Calculated properties

Al(CH₃)₃ on the hfac-covered Rh(111) surface (1.3 hfac nm⁻²), 1.57 nm² cell, hfac: hexafluoroacetylacetonate by rev-vdW-DF2 (remark: an adsorbed state may be short-lived) -> net Bader charge of the adsorbate 0.93 e, adsorption-induced work function change -0.41 eV, top harmonic vibrational frequency of the adsorbed species 3033 cm^-1
α-cristobalite SiO₂(101) at a hydroxyl coverage of 4.9 nm⁻² (one OH per silanol Si), reaction O-SiHCl2* + H2O2 → O-SiHCl(OOH)* + HCl (co-reactant's ligand exchange; following O-H* + SiHCl3 → O-SiHCl2* + HCl; the grafted Si is bonded to one O of the surface), in-plane supercell area of 1.63 nm² by r²SCAN+rVV10 (remark: charges from the smooth valence density) -> Bader partial charge q of the Si reaction center in the transition state 2.95 e, Bader partial charge q of the Cl reaction center in the transition state -0.71 e
B1 PbSe, Pt substituting for Pb (Pt_Pb) by HSE (remark: spin-orbit coupling matters here, and is left out; less sure for a partly filled d or f shell; a charge may not be stable; a lower state may be missing; this method missed its lab check) -> (2+/0) CTL above the VBM 0.14 eV, (2+/0) CTL below the CBM 0.58 eV
indium gallium oxide (amorphous, 1 In per 1 Ga), Ga atom (bonded to 4 O; 3.43 Å from the defect) at an O vacancy holding two H (charge +2; as one H on metal and a hydroxyl; the missing O was bonded to 3 Ga; nearest metals Ga at 1.9 Å, Ga at 2.0 Å, Ga at 2.4 Å, In at 3.3 Å and Ga at 3.3 Å) by LAK on r²SCAN geometries (remark: such values missed their lab check; a learned potential made the glass; the sign means little, as η is near 1) -> ⁷¹Ga quadrupolar coupling constant C_Q -21.7 MHz
slab model of the orthorhombic Pca21 Hf₀.₅Zr₀.₅O₂ (011) surface (free-standing, 8 cation layers), polar c axis, alternating Hf and Zr planes, 3 O adsorbed as peroxide on each surface per 37 Å² cell by r²SCAN+rVV10 (remark: not checked against measurements) -> mean bond length of peroxide O bound to 3 cations (at the polarization's negative face) 2.25 Å, mean Bader charge of peroxide O bound to 3 cations (at the polarization's negative face) -0.77 e
H-terminated Ge(110) (one H per surface Ge atom), etch step (*Ge)(*GeH)2GeF + H2O(g) → (*GeH)2GeF(OH) + *GeH (H2O breaking the Ge-Ge back bond), simulation cell of 1.36 nm² by r²SCAN+rVV10 -> bond length d_Ge–O in the product for the bond formed in the reaction 1.79 Å, bond length d_Ge–H in the product for the bond formed in the reaction 1.54 Å
reaction Ni(dmap)2* → Ni(dmap)* + dmap* on Ni/Si-terminated NiSi(111) precovered with 2.6 H per nm², 1.54 nm² cell, dmap: 1-dimethylamino-2-propoxide by harmonic transition-state theory on rev-vdW-DF2 (remark: this method missed its lab check on clean surfaces' barriers; may be too fast, as any rise to the separated fragments isn't counted) -> log10(k1/s⁻¹), forward step, T = 200 °C 9.5, log10(k1/s⁻¹), forward step, T = 300 °C 10.1, log10(k1/s⁻¹), forward step, T = 400 °C 10.6, log10 of the reactive uptake coefficient at 300 °C, excluding site blocking by the layer 0.0
glassy InGaZnO₄, reaction In-O + H2S → In-SH + H-O of one molecule with one In-O bond, for a single typical 2.12 Å bond, target In 5-fold coordinated by O, leaving O 4-fold by In at 90°, 99° and 117° to the bond by rev-vdW-DF2 on r²SCAN+rVV10 geometries (remark: barely checked against measurements; a learned potential made the glass; other bonds change too; probably about 0.2 eV too low, to judge by coupled cluster on molecules; the search is unsure in glasses with a metal; includes the molecule's move from another atom, where it may react more easily; the attacked bond doesn't fully break) -> barrier to reaction from the molecule's energetically most favourable state beside the bond 0.54 eV
hydroxylated monoclinic HfO₂(1̄11) surface (2.3 terminal OH/nm², 2.3 bridging OH/nm²), C atom (in C7H11NZr; bonded to H, 2 C and Zr; one of 5 alike) of the adsorbed product of the step O-H* + O-Zr(C5H5)(NMe2)2* → (O)2Zr(C5H5)(NMe2)* + HNMe2 (earlier: ZrCp(NMe2)3 binds at O-H and loses NMe2 as HNMe2), surface coverage 0.76 nm⁻² by HSE06 ΔSCF on r²SCAN+rVV10 geometries (remark: its lab check passed, but had no case like this; the product may have lower forms) -> C 1s core ionization energy (relative to the vacuum level of the surface with no adsorbate, calibrated using one experimental peak) 289.49 eV
Ta(cyclo[CCHCHCHCH])Cp adsorbed on N-terminated ε-TaN(10-11) by rev-vdW-DF2 (remark: an adsorbate's ring lies on the surface, and has nearly left its metal) -> net Bader charge of the adsorbate -0.50 e, Δφ on adsorption at 1.96 nm² per adsorbate -0.44 eV, top harmonic vibrational frequency of the adsorbed species 3154 cm^-1
amorphous indium gallium zinc oxide with an atomic ratio of In:Ga:Zn = 1:2:1, In atom (bonded to 5 O; 3.08 Å from the defect) at an O vacancy (charge +2; the missing O was bonded to 1 In, 1 Ga and 1 Zn; nearest metals Ga at 1.9 Å, Zn at 2.1 Å, In at 3.0 Å, In at 3.1 Å and In at 3.4 Å) by LAK on r²SCAN geometries (remark: such values missed their lab check, which had only other elements; a learned potential made the glass; the structure isn't a minimum in HSE06; includes a lasting rearrangement of the glass; the sign means little, as η is near 1) -> ¹¹⁵In nuclear quadrupole coupling constant (C_Q) -185 MHz
Sc substituting for Ti at the 180° domain wall on (100) in tetragonal BaTiO₃, epitaxially strained to SrTiO₃ (a and b fixed), charge state q = -1, defect at fractional coordinates (0.5, 0.5, 0.5) of the non-polar parent cell, one defect per 65 Å² of wall by r²SCAN+rVV10 (remark: not checked against measurements; uncorrected for its images' field, which can attract the wall) -> binding energy of the defect to the domain wall, positive for attraction 0.031 eV, abs(E_domain 1 − E_domain 2) of the defect 0.000 eV
gaseous TaO2Cl, name: chlorodioxotantalum by G0W0@ωB97X-D3(BJ)//ωB97X-D3(BJ) (remark: not checked against measurements) -> negative of the energy of occupied level 7 relative to vacuum, counted from the highest, degenerate levels grouped 13.5 eV, negative of the energy of occupied level 8 relative to vacuum, counted from the highest, degenerate levels grouped 14.0 eV, negative of the energy of occupied level 9 relative to vacuum, counted from the highest, degenerate levels grouped 25.0 eV, negative of the energy of occupied level 10 relative to vacuum, counted from the highest, degenerate levels grouped 27.8 eV
bare rutile SnO2(110), ordered monolayer of the thiol C11H25NS (R-SH → RS* + H*, R = 11-aminoundecyl, H* on a surface anion), 4.66 molecules per nm², 2 per cell by rev-vdW-DF2 (remark: this kind of calculation missed its lab check; sensitive to the slab's thickness) -> monolayer height, measured from the uncoated surface's highest atom to the molecules' highest atom with H omitted 14.5 Å
indium zinc oxide (amorphous, 1 In per 5 Zn), Zn atom (with a share of the trapped electrons; neighbours O at 2.00, 2.04 and 2.07 Å; nearest metal Zn at 2.82 Å; 1.68 Å from the defect) at an O vacancy (charge 0; the missing O was bonded to 4 Zn; nearest metals Zn at 1.7 Å, Zn at 1.8 Å, Zn at 1.9 Å, Zn at 2.1 Å and Zn at 3.2 Å) by r²SCAN (remark: a learned potential made the glass; it may ionize in a larger cell) -> Δns in the atomic sphere relative to the same atom without the defect 0.04
product complex of the gas-phase protolysis Pt(CH3)3Cp + HCl → Pt(CH3)3Cl + CpH, singlet state by r²SCAN-D4//ωB97X-D3(BJ) (remark: not checked against measurements) -> H − H(separated reactants) at 298 K -38.6 kJ/mol
β-Ga₂O₃:V (C2/m) with [V] = 1.6×10²¹ cm⁻³ (4.17% of the Ga sites), neutral dopant in a periodic supercell, site coordinated by 6 O, undoped r2SCAN lattice parameters, Cs site symmetry, without SOC by r²SCAN (remark: not checked against measurements) -> band-center energy of the second-lowest V d level in the majority-spin conduction band, referenced to the VBM 5.66 eV, lower edge of the second-lowest majority-spin V d resonance in the conduction band relative to the valence band maximum 5.13 eV, upper edge of the second-lowest majority-spin vanadium d level in the conduction band above the valence-band maximum 6.12 eV, occupation of the second-lowest V-d state within the conduction band (majority-spin channel) 0.0 %, V site projection of the second-lowest spin-majority V d-derived conduction-band state 54 %
ordered In₀.₂₅Al₀.₇₅As [P4̄3m, no. 215], Ba substituting for In (Ba_In), atomically ordered alloy by r²SCAN with HSE06 band edges (remark: this method missed its lab check) -> max. stable charge state q 1 e, lowest stable charge state -1 e
gaseous Ni(OH)(iPr-amd), name: (N,N'-diisopropylacetamidinato)(hydroxo)nickel by ωB97M-V//ωB97X-D3(BJ) (remark: not checked against measurements) -> vertical ionization energy 7.57 eV, AEA 0.96 eV, vertical detachment energy (VDE) of the anion 1.25 eV
wurtzite GaN, F–P defect pair (Fᵢ–P_N), charge -1, Cs symmetry, local vibrational mode: the 2nd highest of 9, mostly of atoms other than the defect's F by PBEsol at r²SCAN's lattice (remark: the structure may be metastable in r2SCAN) -> harmonic wavenumber 776 cm^-1
the first intermediate in the aqueous cleavage of the Si-H bond of Si(SiH3)F2-H (a cluster model of silicon) by acid hydrolysis with H3O⁺, 3 further explicit waters, etchant at 1 mol/L, associative path; at this point: adduct by ωB97M-V/SMD//B3LYP-D4 -> Wiberg bond index of the Si–H bond to the leaving group 0.88, IAO-derived charge of the silicon center 1.32 e, IAO-derived partial atomic charge on the H being displaced -0.20 e, Wiberg bond order (WBO) of the new silicon–oxygen bond 0.25
amorphous In-Ga-Zn oxide (In:Ga:Zn = 2:1:3), O atom (bonded to 2 In and 1 Ga at 1.87 to 2.21 Å), defect-free, quenched sample 6 by LAK on r²SCAN geometries (remark: such values missed their lab check; a learned potential made the glass) -> electric quadrupole coupling constant C_Q of the O-17 nucleus 4.68 MHz
gaseous HfH2Cl2, name: dichlorodihydridohafnium by binary-encounter-Bethe (BEB) theory on G0W0 levels//ωB97X-D3(BJ) (remark: not checked against measurements) -> peak total electron-impact ionisation cross-section 11.9 Å², electron energy at the ionization cross section maximum 67 eV
aqueous cleavage of the Si-O bond of Si(OH)2-O in the ring Si(OH)2O(SiH2O)3 (a cluster model of SiO2) by OH⁻ with N(CH3)4⁺, 3 extra explicit H2O, [preassociated etchant] = 1 M, associative mechanism by PBE0-D3(BJ)/SMD//B3LYP-D4 (remark: this method missed its lab check) -> ΔG‡(25 °C, largest rise from reactants or any earlier minimum) 58.2 kJ/mol, log10(k_Eyring/s⁻¹) per bond at 25 °C with 1 mol/L pre-associated etchant 2.6